We ran DD-PBE0 on HSE06 geometries on zirconium-site indium in m-ZrO$_{2}$ (charge 0, spin 1/2, about C1 symmetry, nucleus: Zr with 7 O at 2.06 to 2.28 Å, 2.13 Å from the atom with the most spin) (remark: a lower, rearranged state exists; the isotropic part lacks core polarization) and found that its axial ⁹¹Zr hyperfine coupling b (A∥ = a + 2b) is 0.45 MHz.

We ran r²SCAN on HSE06 geometries on the carbon-yttrium pair ($\mathrm{C_{O}}$–$\mathrm{Y_{Hf}}$) in ordered Hf$_{0.5}$Zr$_{0.5}$O$_{2}$ (Pc, no. 7) (polar orthorhombic phase, Hf and Zr in alternate (001) planes, charge 0, spin 1/2, on the O site with 2 Hf and 2 Zr at a mean 2.19 Å, about C1 symmetry, nucleus: Zr with 7 O at 1.99 to 2.28 Å, 4.54 Å from the atom with the most spin) (remark: this charge is never the stable one; the isotropic part lacks core polarization; in a test radical the isotropic part was over 25% off the all-electron value) and found that its axial ⁹¹Zr hyperfine coupling b (A∥ = a + 2b) is -0.99 MHz.